Relaxed structures from a DFT study of Ru(Me-amd)2(CO)2 adsorbed on Ru(10-15) precovered with 5.9 CH3 per nm²

They can include metastable forms and reference structures, such as a clean host or a free molecule. Learned potentials proposed many of the starting structures, and made any amorphous part.

A slab (C20H48N4O2Ru101), relaxed in rev-vdW-DF2 with the first 50 atoms held:
175
Lattice="14.2115 0 0 -6.4626 11.9131 0 0 0 30" pbc="T T F"
Ru 7.378 0.919 6
Ru 6.086 3.301 6
Ru 4.793 5.684 6
Ru 3.501 8.067 6
Ru 2.208 10.449 6
Ru 0.273 0.148 6.134
Ru -1.02 2.53 6.134
Ru -2.312 4.913 6.134
Ru -3.605 7.296 6.134
Ru -4.897 9.678 6.134
Ru 4.793 1.058 6.803
Ru 3.501 3.441 6.803
Ru 2.208 5.824 6.803
Ru 0.916 8.206 6.803
Ru -0.377 10.589 6.803
Ru 11.899 0.287 6.937
Ru 10.607 2.67 6.937
Ru 9.314 5.053 6.937
Ru 8.022 7.435 6.937
Ru 6.729 9.818 6.937
Ru 2.208 1.198 7.607
Ru 0.916 3.581 7.607
Ru -0.377 5.963 7.607
Ru -1.669 8.346 7.607
Ru -2.962 10.729 7.607
Ru 9.314 0.427 7.741
Ru 8.022 2.81 7.741
Ru 6.729 5.192 7.741
Ru 5.437 7.575 7.741
Ru 4.144 9.957 7.741
Ru -0.377 1.338 8.411
Ru -1.669 3.72 8.411
Ru -2.962 6.103 8.411
Ru -4.254 8.485 8.411
Ru -5.547 10.868 8.411
Ru 6.729 0.567 8.544
Ru 5.437 2.949 8.544
Ru 4.144 5.332 8.544
Ru 2.852 7.714 8.544
Ru 1.559 10.097 8.544
Ru 11.25 1.477 9.214
Ru 9.957 3.86 9.214
Ru 8.665 6.242 9.214
Ru 7.372 8.625 9.214
Ru 6.08 11.008 9.214
Ru 4.144 0.706 9.348
Ru 2.852 3.089 9.348
Ru 1.559 5.471 9.348
Ru 0.267 7.854 9.348
Ru -1.026 10.237 9.348
Ru 8.663 1.626 10.024
Ru 7.374 3.989 9.988
Ru 6.08 6.383 10.006
Ru 4.772 8.758 10.018
Ru 3.493 11.142 10
Ru 1.594 0.851 10.133
Ru 0.289 3.248 10.126
Ru -1.025 5.617 10.121
Ru -2.319 7.992 10.117
Ru -3.603 10.375 10.117
Ru 6.082 1.767 10.794
Ru 4.784 4.129 10.776
Ru 3.477 6.516 10.751
Ru 2.206 8.892 10.797
Ru 0.917 11.312 10.797
Ru 13.169 0.966 10.919
Ru 11.878 3.352 10.941
Ru 10.586 5.763 10.934
Ru 9.31 8.104 10.913
Ru 8.01 10.523 10.9
Ru 0.885 6.634 11.604
Ru -0.404 9.021 11.616
Ru -1.709 11.429 11.629
Ru 10.581 1.105 11.701
Ru 3.494 1.926 11.672
Ru 9.293 3.498 11.725
Ru 2.216 4.269 11.666
Ru 7.996 5.887 11.694
Ru 6.712 8.275 11.699
Ru 5.445 10.658 11.697
Ru 0.894 2.015 12.316
Ru -0.462 4.408 12.349
Ru -1.687 6.775 12.326
Ru 5.36 6.047 12.436
Ru -3.014 9.125 12.379
Ru -4.335 11.561 12.366
Ru 7.967 1.274 12.545
Ru 6.701 3.677 12.536
Ru 2.821 10.749 12.461
Ru 4.131 8.476 12.648
Ru 12.649 2.184 13.089
Ru 11.232 4.568 13.139
Ru 8.606 9.314 13.06
Ru 2.841 6.239 13.248
Ru 9.925 6.896 13.197
Ru 0.228 10.91 13.224
Ru 7.354 11.635 13.25
Ru 5.461 1.376 13.289
Ru 4.129 3.841 13.403
Ru 1.408 8.563 13.351
H 10.382 1.399 14.23
H 1.046 2.77 14.246
C 0.009 3.208 14.225
H 0.201 4.339 14.218
C 4.103 9.92 14.233
H 3.575 10.941 14.198
H 3.409 0.715 14.349
H 5.68 6.511 14.272
C 4.76 7.195 14.311
C 2.454 0.163 14.394
C -2.364 9.332 14.397
H 5.143 10.199 14.434
C 6.66 4.18 14.463
H -1.782 10.274 14.472
N 8.395 1.778 14.673
Ru 8.586 4.06 14.699
H 1.571 5.893 14.742
H -1.723 8.495 14.706
C 12.821 0.707 14.913
H 1.7 0.819 14.854
H 12.182 1.649 14.903
N 8.991 6.149 14.89
H 4.021 6.578 14.912
C 1.338 6.999 14.859
C 7.787 10.28 14.916
H 0.237 6.968 14.959
H 7.287 7.353 15.014
H 5.111 7.951 15.029
H 8.605 9.46 14.952
H -3.883 11.184 15.016
C 9.723 1.335 15.105
O 5.657 4.39 15.143
N 10.786 4.713 15.107
H -3.216 9.413 15.085
H 3.657 9.435 15.113
C 0.932 9.776 15.105
H 0.602 10.878 15.133
H -0.384 3.043 15.237
C 3.041 3.571 15.221
C 10.358 6.083 15.221
N 6.151 1.415 15.267
H 2.78 2.509 15.314
H 2.125 4.161 15.331
H 6.889 9.808 15.343
H 5.657 11.87 15.306
H 9.714 0.299 15.476
C 7.413 1.479 15.616
H 13.593 0.927 15.667
C 8.073 6.979 15.677
H 0.16 9.257 15.693
H 1.871 9.813 15.677
H 8.214 10.976 15.653
H 1.8 7.324 15.804
H 4.178 1.092 15.918
H 10.135 1.978 15.9
H 3.731 3.846 16.029
H 11.779 3.128 16.055
H 8.586 7.84 16.121
C 11.587 4.192 16.213
C 5.182 1.15 16.335
H -1.649 4.704 16.284
C -3.275 6.905 16.34
H -2.178 6.891 16.308
H -3.586 7.95 16.281
C 8.36 4.062 16.531
H 7.614 6.39 16.485
H 5.395 0.192 16.839
C 7.803 1.152 17.039
H 5.189 1.961 17.081
H 7.728 0.061 17.194
H 11.062 4.307 17.177
H 8.82 1.458 17.288
H 10.614 6.506 17.319
O 8.162 4.143 17.68
H 7.124 1.632 17.753

A slab (C20H48N4O2Ru101), relaxed in rev-vdW-DF2 with the first 50 atoms held:
175
Lattice="14.2115 0 0 -6.4626 11.9131 0 0 0 30" pbc="T T F"
Ru 7.378 0.919 6
Ru 6.086 3.301 6
Ru 4.793 5.684 6
Ru 3.501 8.067 6
Ru 2.208 10.449 6
Ru 0.273 0.148 6.134
Ru -1.02 2.53 6.134
Ru -2.312 4.913 6.134
Ru -3.605 7.296 6.134
Ru -4.897 9.678 6.134
Ru 4.793 1.058 6.803
Ru 3.501 3.441 6.803
Ru 2.208 5.824 6.803
Ru 0.916 8.206 6.803
Ru -0.377 10.589 6.803
Ru 11.899 0.287 6.937
Ru 10.607 2.67 6.937
Ru 9.314 5.053 6.937
Ru 8.022 7.435 6.937
Ru 6.729 9.818 6.937
Ru 2.208 1.198 7.607
Ru 0.916 3.581 7.607
Ru -0.377 5.963 7.607
Ru -1.669 8.346 7.607
Ru -2.962 10.729 7.607
Ru 9.314 0.427 7.741
Ru 8.022 2.81 7.741
Ru 6.729 5.192 7.741
Ru 5.437 7.575 7.741
Ru 4.144 9.957 7.741
Ru -0.377 1.338 8.411
Ru -1.669 3.72 8.411
Ru -2.962 6.103 8.411
Ru -4.254 8.485 8.411
Ru -5.547 10.868 8.411
Ru 6.729 0.567 8.544
Ru 5.437 2.949 8.544
Ru 4.144 5.332 8.544
Ru 2.852 7.714 8.544
Ru 1.559 10.097 8.544
Ru 11.25 1.477 9.214
Ru 9.957 3.86 9.214
Ru 8.665 6.242 9.214
Ru 7.372 8.625 9.214
Ru 6.08 11.008 9.214
Ru 4.144 0.706 9.348
Ru 2.852 3.089 9.348
Ru 1.559 5.471 9.348
Ru 0.267 7.854 9.348
Ru -1.026 10.237 9.348
Ru 8.662 1.625 10.02
Ru 7.37 3.991 9.986
Ru 6.084 6.375 10.017
Ru 4.793 8.767 10.001
Ru 3.495 11.149 10.002
Ru 1.581 0.85 10.13
Ru 0.278 3.237 10.133
Ru -1.022 5.601 10.117
Ru -2.321 7.995 10.126
Ru -3.608 10.371 10.121
Ru 6.083 1.767 10.798
Ru 4.786 4.138 10.78
Ru 3.479 6.506 10.792
Ru 2.18 8.889 10.78
Ru 0.91 11.312 10.781
Ru 13.188 0.96 10.919
Ru 11.878 3.372 10.927
Ru 10.582 5.76 10.939
Ru 9.305 8.106 10.916
Ru 7.998 10.524 10.91
Ru 0.863 6.618 11.611
Ru -0.397 9.013 11.613
Ru -1.7 11.421 11.619
Ru 10.597 1.13 11.682
Ru 3.493 1.899 11.653
Ru 9.291 3.493 11.738
Ru 2.186 4.279 11.668
Ru 8 5.885 11.697
Ru 6.712 8.26 11.703
Ru 5.404 10.637 11.761
Ru 0.89 2.011 12.324
Ru -1.683 6.786 12.321
Ru -0.484 4.38 12.392
Ru 4.083 8.451 12.44
Ru -3.009 9.111 12.383
Ru 2.812 10.757 12.439
Ru -4.305 11.561 12.365
Ru 7.982 1.267 12.538
Ru 6.707 3.656 12.534
Ru 5.366 6.037 12.488
Ru 12.578 2.128 13.071
Ru 8.599 9.33 13.064
Ru 11.189 4.531 13.161
Ru 9.903 6.886 13.198
Ru 0.252 10.885 13.214
Ru 5.486 1.34 13.3
Ru 4.118 3.774 13.347
Ru 2.943 6.261 13.276
Ru 1.502 8.574 13.339
Ru 7.449 11.742 13.272
C 4.533 10.173 13.852
H 5.459 10.785 13.998
H 10.494 1.468 14.21
C 2.698 0.105 14.349
H 3.75 0.464 14.267
H 3.714 10.779 14.323
H 5.608 6.48 14.444
C -2.227 9.224 14.365
H -1.593 10.14 14.427
C 6.569 4.027 14.478
C -0.238 4.619 14.488
H 4.662 9.277 14.495
H 0.84 4.745 14.585
N 8.467 1.762 14.655
Ru 8.524 4.052 14.694
C 4.509 6.584 14.715
H -1.604 8.364 14.66
H 2.112 0.903 14.82
H 1.864 2.989 14.774
H -0.749 5.525 14.851
N 8.886 6.155 14.856
H 7.223 7.432 14.888
C 7.907 10.379 14.94
C 13.238 1.037 14.981
H 12.668 2.033 14.995
C 2.87 3.349 15.02
H 1.928 6.085 14.988
C 1.659 7.184 14.982
H 8.69 9.527 14.962
H -3.756 11.128 14.988
C 9.814 1.346 15.071
H -0.535 3.769 15.112
N 10.664 4.712 15.142
H 4.43 7.593 15.142
H -3.04 9.348 15.093
C 1.189 9.868 15.066
H 0.865 10.967 15.058
O 5.553 4.049 15.169
C 10.244 6.089 15.227
H 0.579 7.148 15.204
N 6.245 1.294 15.279
H 9.836 0.294 15.394
H 6.998 9.957 15.396
H 4.376 5.843 15.513
H 2.178 9.93 15.546
H 12.588 0.383 15.586
H -0.064 1.283 15.55
C 7.506 1.423 15.613
H 3.414 2.577 15.575
C 7.944 7.004 15.595
H -5.825 11.071 15.647
H 2.792 4.242 15.659
H 0.479 9.375 15.748
H 2.209 7.628 15.824
H 10.199 1.962 15.895
H 4.314 0.809 15.968
H 8.456 7.83 16.102
H 11.657 3.158 16.155
C 11.372 4.201 16.316
H 7.402 6.412 16.349
C -3.416 6.928 16.346
H -2.318 6.932 16.331
H -3.742 7.969 16.267
C 5.313 0.979 16.37
C 8.208 4.073 16.516
H -1.916 4.764 16.513
H 5.617 0.063 16.904
C 7.931 1.137 17.036
H 5.256 1.813 17.087
H 7.94 0.046 17.203
H 10.735 4.252 17.216
H 8.925 1.521 17.269
H 10.466 6.54 17.328
O 7.925 4.162 17.645
H 7.228 1.574 17.753

A slab (C20H48N4O2Ru101), relaxed in rev-vdW-DF2 with the first 50 atoms held:
175
Lattice="14.2115 0 0 -6.4626 11.9131 0 0 0 30" pbc="T T F"
Ru 7.378 0.919 6
Ru 6.086 3.301 6
Ru 4.793 5.684 6
Ru 3.501 8.067 6
Ru 2.208 10.449 6
Ru 0.273 0.148 6.134
Ru -1.02 2.53 6.134
Ru -2.312 4.913 6.134
Ru -3.605 7.296 6.134
Ru -4.897 9.678 6.134
Ru 4.793 1.058 6.803
Ru 3.501 3.441 6.803
Ru 2.208 5.824 6.803
Ru 0.916 8.206 6.803
Ru -0.377 10.589 6.803
Ru 11.899 0.287 6.937
Ru 10.607 2.67 6.937
Ru 9.314 5.053 6.937
Ru 8.022 7.435 6.937
Ru 6.729 9.818 6.937
Ru 2.208 1.198 7.607
Ru 0.916 3.581 7.607
Ru -0.377 5.963 7.607
Ru -1.669 8.346 7.607
Ru -2.962 10.729 7.607
Ru 9.314 0.427 7.741
Ru 8.022 2.81 7.741
Ru 6.729 5.192 7.741
Ru 5.437 7.575 7.741
Ru 4.144 9.957 7.741
Ru -0.377 1.338 8.411
Ru -1.669 3.72 8.411
Ru -2.962 6.103 8.411
Ru -4.254 8.485 8.411
Ru -5.547 10.868 8.411
Ru 6.729 0.567 8.544
Ru 5.437 2.949 8.544
Ru 4.144 5.332 8.544
Ru 2.852 7.714 8.544
Ru 1.559 10.097 8.544
Ru 11.25 1.477 9.214
Ru 9.957 3.86 9.214
Ru 8.665 6.242 9.214
Ru 7.372 8.625 9.214
Ru 6.08 11.008 9.214
Ru 4.144 0.706 9.348
Ru 2.852 3.089 9.348
Ru 1.559 5.471 9.348
Ru 0.267 7.854 9.348
Ru -1.026 10.237 9.348
Ru 8.671 1.626 10.017
Ru 7.369 4.002 10.005
Ru 6.091 6.391 10.008
Ru 4.795 8.764 10.012
Ru 3.498 11.15 10.005
Ru 1.565 0.849 10.125
Ru 0.287 3.225 10.122
Ru -1.023 5.623 10.121
Ru -2.308 7.988 10.121
Ru -3.594 10.376 10.121
Ru 6.066 1.751 10.785
Ru 4.787 4.134 10.793
Ru 3.492 6.527 10.799
Ru 2.19 8.905 10.78
Ru 0.919 11.296 10.779
Ru 13.163 1.001 10.926
Ru 11.878 3.355 10.941
Ru 10.584 5.749 10.917
Ru 9.307 8.126 10.946
Ru 8.005 10.517 10.93
Ru 3.467 1.874 11.613
Ru 0.876 6.652 11.63
Ru -0.404 9.022 11.646
Ru -1.678 11.45 11.621
Ru 10.567 1.118 11.723
Ru 9.282 3.505 11.719
Ru 2.199 4.261 11.651
Ru 8.007 5.873 11.715
Ru 6.699 8.257 11.728
Ru 5.43 10.655 11.697
Ru -0.415 4.451 12.3
Ru -4.286 11.539 12.335
Ru 0.843 1.981 12.372
Ru -1.758 6.758 12.354
Ru -3.015 9.151 12.377
Ru 7.992 1.259 12.453
Ru 6.718 3.582 12.458
Ru 5.401 6.009 12.486
Ru 4.101 8.436 12.484
Ru 2.815 10.768 12.492
Ru 11.334 4.521 13.118
Ru 9.985 6.924 13.137
Ru 8.684 9.363 13.105
Ru 7.386 11.63 13.113
Ru 12.602 2.231 13.156
Ru 0.258 10.962 13.232
Ru 4.2 3.851 13.269
Ru 2.846 6.115 13.296
Ru 1.593 8.598 13.263
Ru 5.471 1.408 13.365
H 1.192 2.332 14.312
C -3.719 10.216 14.285
C 3.394 9.606 14.394
H -2.673 9.801 14.38
H -3.6 11.32 14.435
C 0.079 2.482 14.533
H 5.698 6.201 14.478
H 4.381 9.074 14.525
H 3.628 10.697 14.524
C 4.78 5.53 14.625
C 11.192 3.245 14.824
C 1.542 6.926 14.833
H 0.676 7.668 14.798
H 11.516 2.148 14.87
C 4.2 2.25 14.933
H 3.368 3.034 14.896
H 7.593 9.354 14.936
C 7.276 10.44 14.87
H 10.102 3.175 14.979
H 0.038 3.496 14.966
H 0.985 5.979 14.951
C 9.184 6.572 15.042
H 8.087 6.659 15.03
C 6.366 0.356 15.058
H 3.61 1.328 15.079
H 4.02 6.208 15.097
H 6.198 10.409 15.101
H 0.651 11.377 15.072
H -4.277 9.83 15.155
H -0.13 1.733 15.314
H -1.411 6.196 15.26
H 2.761 9.32 15.254
H 5.09 4.833 15.421
H 9.46 5.564 15.392
H 6.987 1.141 15.518
H 11.697 3.746 15.668
H 2.118 7.138 15.748
H 9.608 7.329 15.725
H 7.826 10.973 15.666
H 5.565 0.054 15.75
H 4.779 2.474 15.841
H -2.042 7.737 15.888
C -1.701 6.732 16.188
H -0.632 9.318 16.219
H -2.573 6.192 16.599
O 2.464 4.409 17.138
N -0.633 6.762 17.139
C -0.382 9.262 17.288
H -0.519 2.317 17.402
H 0.491 9.905 17.465
C 1.568 4.846 17.74
C -0.101 7.846 17.698
H 11.972 2.134 17.803
H -1.226 9.68 17.86
C -1.279 2.539 18.164
N -1.33 3.961 18.381
H 9.816 4.936 18.37
H 10.303 3.229 18.471
Ru 0.085 5.472 18.67
N 0.707 7.478 18.694
H -2.954 7.536 18.844
C 10.431 4.215 18.933
C -2.342 4.642 18.927
H -0.997 1.993 19.084
H 1.569 9.337 19.212
N -1.891 5.79 19.428
C 1.343 8.348 19.644
C -2.719 6.926 19.74
H 10.037 4.175 19.959
H 2.292 7.901 19.977
H 10.535 6.626 20.2
C 0.774 4.786 20.263
H -2.194 7.576 20.454
H 0.721 8.508 20.546
O 1.217 4.418 21.271

A slab (C20H48N4O2Ru101), relaxed in rev-vdW-DF2 with the first 50 atoms held:
175
Lattice="14.2115 0 0 -6.4626 11.9131 0 0 0 30" pbc="T T F"
Ru 7.378 0.919 6
Ru 6.086 3.302 6
Ru 4.793 5.684 6
Ru 3.501 8.067 6
Ru 2.208 10.449 6
Ru 0.273 0.148 6.134
Ru -1.02 2.53 6.134
Ru -2.312 4.913 6.134
Ru -3.605 7.296 6.134
Ru -4.897 9.678 6.134
Ru 4.793 1.058 6.804
Ru 3.501 3.441 6.804
Ru 2.208 5.824 6.804
Ru 0.916 8.206 6.804
Ru -0.377 10.589 6.804
Ru 11.899 0.288 6.937
Ru 10.607 2.67 6.937
Ru 9.314 5.053 6.937
Ru 8.022 7.435 6.937
Ru 6.729 9.818 6.937
Ru 2.208 1.198 7.607
Ru 0.916 3.581 7.607
Ru -0.377 5.963 7.607
Ru -1.669 8.346 7.607
Ru -2.962 10.728 7.607
Ru 9.314 0.427 7.741
Ru 8.022 2.81 7.741
Ru 6.729 5.192 7.741
Ru 5.437 7.575 7.741
Ru 4.144 9.958 7.741
Ru -0.377 1.338 8.41
Ru -1.669 3.72 8.41
Ru -2.962 6.103 8.41
Ru -4.254 8.485 8.41
Ru -5.547 10.868 8.41
Ru 6.729 0.567 8.544
Ru 5.437 2.949 8.544
Ru 4.144 5.332 8.544
Ru 2.852 7.714 8.544
Ru 1.559 10.097 8.544
Ru 11.25 1.477 9.214
Ru 9.957 3.86 9.214
Ru 8.665 6.242 9.214
Ru 7.372 8.625 9.214
Ru 6.08 11.008 9.214
Ru 4.144 0.706 9.348
Ru 2.852 3.089 9.348
Ru 1.559 5.471 9.348
Ru 0.267 7.854 9.348
Ru -1.026 10.237 9.348
Ru 8.678 1.629 10.014
Ru 7.368 4 9.995
Ru 6.092 6.392 10.005
Ru 4.795 8.762 10.008
Ru 3.496 11.153 9.999
Ru 1.567 0.85 10.127
Ru 0.287 3.225 10.122
Ru -1.023 5.623 10.122
Ru -2.31 7.99 10.121
Ru -3.596 10.376 10.123
Ru 6.071 1.76 10.801
Ru 4.786 4.136 10.801
Ru 3.493 6.526 10.799
Ru 2.189 8.906 10.783
Ru 0.921 11.287 10.784
Ru 13.161 1.001 10.927
Ru 11.881 3.356 10.94
Ru 10.582 5.747 10.915
Ru 9.307 8.127 10.943
Ru 8.003 10.517 10.929
Ru 3.463 1.878 11.618
Ru 0.877 6.651 11.628
Ru -0.408 9.013 11.646
Ru -1.688 11.43 11.629
Ru 10.577 1.119 11.714
Ru 9.287 3.511 11.711
Ru 2.199 4.262 11.651
Ru 8.008 5.872 11.716
Ru 6.695 8.255 11.726
Ru 5.429 10.654 11.692
Ru -0.413 4.453 12.302
Ru -4.294 11.539 12.339
Ru 0.845 1.978 12.371
Ru 6.731 3.646 12.442
Ru -1.763 6.755 12.354
Ru -3.018 9.149 12.377
Ru 7.963 1.253 12.495
Ru 5.404 6.004 12.491
Ru 4.101 8.439 12.48
Ru 2.84 10.745 12.479
Ru 11.33 4.518 13.117
Ru 9.98 6.924 13.137
Ru 8.681 9.36 13.104
Ru 7.386 11.631 13.114
Ru 12.603 2.233 13.158
Ru 0.262 10.965 13.216
Ru 5.485 1.392 13.289
Ru 4.181 3.849 13.278
Ru 2.857 6.11 13.294
Ru 1.595 8.593 13.267
H 1.193 2.329 14.312
C -3.73 10.219 14.285
C 3.416 9.618 14.396
H -2.679 9.816 14.375
H -3.619 11.324 14.435
C 0.081 2.488 14.533
H 5.712 6.205 14.495
H 4.392 9.078 14.546
H 3.656 10.704 14.54
C 7.268 0.765 14.628
H 8.297 1.236 14.599
C 4.776 5.563 14.633
C 11.218 3.263 14.842
C 1.56 6.92 14.827
H 0.689 7.66 14.783
H 11.535 2.165 14.89
C 4.287 2.297 14.935
H 7.588 9.351 14.931
C 7.272 10.437 14.868
H 3.959 1.24 15.05
H 3.319 2.861 15.006
H 10.13 3.208 15.021
H 0.045 3.505 14.96
H 1 5.976 14.956
H 8.086 6.643 15.033
C 9.185 6.585 15.049
H 0.99 11.637 15.048
H 4.043 6.25 15.125
H 6.195 10.407 15.1
H -1.373 6.264 15.206
H 2.754 9.327 15.232
H -4.28 9.83 15.16
H -0.132 1.744 15.319
H 6.718 1.316 15.409
H 5.066 4.831 15.404
H 9.485 5.588 15.411
H 11.741 3.769 15.671
H 2.129 7.145 15.743
H 9.585 7.359 15.727
H 7.825 10.967 15.665
H 4.905 2.588 15.798
H -2.026 7.826 15.762
H -0.521 9.463 16.04
C -1.68 6.836 16.108
H -2.552 6.303 16.527
N -0.622 6.916 17.066
C -0.448 9.422 17.139
O 2.519 4.569 17.2
H -0.354 2.489 17.447
H 0.324 10.135 17.456
C -0.126 8.03 17.601
H -1.411 9.764 17.553
H 12.134 2.252 17.807
C 1.616 5.044 17.761
C -1.142 2.701 18.182
H 9.868 4.984 18.249
H 10.411 3.3 18.429
N -1.25 4.125 18.363
Ru 0.108 5.686 18.638
N 0.678 7.709 18.615
H -3.026 7.635 18.683
C 10.492 4.307 18.854
C -2.297 4.784 18.869
H -0.866 2.187 19.124
H 1.522 9.592 19.08
N -1.895 5.961 19.346
C 1.308 8.613 19.538
C -2.769 7.076 19.605
H 10.074 4.292 19.872
H 2.263 8.185 19.878
H 10.497 6.76 20.078
C 0.783 5.071 20.266
H -2.271 7.778 20.289
H 0.688 8.789 20.438
O 1.214 4.751 21.295

A slab (C20H48N4O2Ru101), relaxed in rev-vdW-DF2 with the first 50 atoms held:
175
Lattice="14.2115 0 0 -6.4626 11.9131 0 0 0 30" pbc="T T F"
Ru 7.378 0.919 6
Ru 6.086 3.301 6
Ru 4.793 5.684 6
Ru 3.501 8.067 6
Ru 2.208 10.449 6
Ru 0.273 0.148 6.134
Ru -1.02 2.53 6.134
Ru -2.312 4.913 6.134
Ru -3.605 7.296 6.134
Ru -4.897 9.678 6.134
Ru 4.793 1.058 6.803
Ru 3.501 3.441 6.803
Ru 2.208 5.824 6.803
Ru 0.916 8.206 6.803
Ru -0.377 10.589 6.803
Ru 11.899 0.287 6.937
Ru 10.607 2.67 6.937
Ru 9.314 5.053 6.937
Ru 8.022 7.435 6.937
Ru 6.729 9.818 6.937
Ru 2.208 1.198 7.607
Ru 0.916 3.581 7.607
Ru -0.377 5.963 7.607
Ru -1.669 8.346 7.607
Ru -2.962 10.729 7.607
Ru 9.314 0.427 7.741
Ru 8.022 2.81 7.741
Ru 6.729 5.192 7.741
Ru 5.437 7.575 7.741
Ru 4.144 9.957 7.741
Ru -0.377 1.338 8.411
Ru -1.669 3.72 8.411
Ru -2.962 6.103 8.411
Ru -4.254 8.485 8.411
Ru -5.547 10.868 8.411
Ru 6.729 0.567 8.544
Ru 5.437 2.949 8.544
Ru 4.144 5.332 8.544
Ru 2.852 7.714 8.544
Ru 1.559 10.097 8.544
Ru 11.25 1.477 9.214
Ru 9.957 3.86 9.214
Ru 8.665 6.242 9.214
Ru 7.372 8.625 9.214
Ru 6.08 11.008 9.214
Ru 4.144 0.706 9.348
Ru 2.852 3.089 9.348
Ru 1.559 5.471 9.348
Ru 0.267 7.854 9.348
Ru -1.026 10.237 9.348
Ru 8.68 1.619 10.023
Ru 7.371 3.989 9.997
Ru 6.08 6.383 9.993
Ru 4.79 8.771 9.993
Ru 3.504 11.17 10.015
Ru 1.564 0.839 10.126
Ru 0.277 3.224 10.111
Ru -1.004 5.598 10.125
Ru -2.306 8.011 10.141
Ru -3.586 10.367 10.126
Ru 6.061 1.742 10.816
Ru 4.796 4.13 10.783
Ru 3.472 6.509 10.786
Ru 2.196 8.908 10.78
Ru 0.902 11.29 10.767
Ru 11.88 3.372 10.937
Ru 10.562 5.743 10.941
Ru 9.307 8.115 10.934
Ru 8.008 10.538 10.916
Ru 13.157 0.971 10.96
Ru 3.469 1.878 11.629
Ru 2.162 4.285 11.636
Ru -0.4 9.042 11.63
Ru 9.298 3.53 11.687
Ru 7.973 5.876 11.683
Ru 0.884 6.629 11.654
Ru 6.712 8.268 11.682
Ru 5.44 10.647 11.715
Ru -1.687 11.439 11.658
Ru 10.556 1.125 11.853
Ru 0.845 2.037 12.328
Ru -1.704 6.772 12.288
Ru -0.434 4.389 12.395
Ru 4.114 8.4 12.423
Ru -3.018 9.092 12.425
Ru -4.298 11.552 12.382
Ru 7.99 1.239 12.481
Ru 6.635 3.634 12.495
Ru 5.365 6.047 12.458
Ru 2.751 10.705 12.487
Ru 11.3 4.626 13.131
Ru 8.594 9.276 13.086
Ru 12.618 2.177 13.176
Ru 4.188 3.807 13.244
Ru 9.916 6.898 13.21
Ru 1.621 8.555 13.241
Ru 7.41 11.695 13.154
Ru 0.213 10.909 13.296
Ru 5.449 1.405 13.395
Ru 2.906 6.177 13.394
C 9.865 1.38 13.9
H 8.741 1.429 14.214
H 10.238 2.337 14.286
H 5.772 6.745 14.31
H -0.684 8.922 14.437
C -4.403 11.665 14.394
H 10.246 0.571 14.53
H 9.114 3.933 14.482
C -0.843 4.825 14.465
N -2.772 8.869 14.537
H 6.097 9.635 14.505
H 2.91 3.352 14.583
C 6.445 4.157 14.557
C 9.766 4.807 14.613
H 9.001 5.639 14.583
C 4.671 6.882 14.558
H -1.365 7.296 14.621
C 2.973 10.14 14.574
H 6.85 5.158 14.748
H -0.392 5.799 14.664
C 6.374 10.678 14.701
H 1.585 4.382 14.829
C 2.673 4.469 14.766
H 4.605 7.956 14.819
N 9.117 8.32 14.81
H 4.039 9.989 14.778
Ru -2.596 11.021 14.774
H -1.886 4.882 14.897
C -1.467 8.35 14.941
H 5.457 11.251 14.876
O 1.101 0.19 15.033
H 7.078 3.412 15.047
H 0.972 7.88 15.022
H -0.354 4.05 15.068
H 5.446 4.111 15.065
C 1.764 7.072 15.068
C -3.782 8.016 15.093
H 2.45 9.318 15.104
H 2.621 11.048 15.08
N 4.625 0.992 15.265
C 12.66 1.958 15.288
N -0.227 11.203 15.251
C 5.996 0.706 15.398
H 7.102 8.227 15.362
H 1.177 6.232 15.454
H 4.537 6.303 15.486
H 12.169 1.043 15.638
H 10.215 4.803 15.617
H 7.03 10.753 15.582
H -0.517 1.958 15.664
H 12.113 2.823 15.699
H 3.092 4.727 15.753
H 2.474 7.391 15.847
C 8.077 7.966 15.781
H 2.887 1.883 16.033
H 8.062 6.889 16.017
H -1.325 8.397 16.033
H 7.89 1.356 16.23
H 0.468 9.47 16.234
C 3.953 1.808 16.276
H 4.38 2.818 16.346
H -2.606 6.638 16.31
C 6.812 1.424 16.443
C -3.468 7.309 16.395
C 0.331 10.536 16.433
H 6.545 2.481 16.517
C -3.104 10.754 16.524
H 9.897 6.706 16.733
H 8.224 8.536 16.714
H 1.314 10.946 16.713
H -3.248 8.047 17.185
H 4.049 1.322 17.262
H -0.347 10.641 17.298
H 6.639 0.98 17.439
O -3.517 10.59 17.603
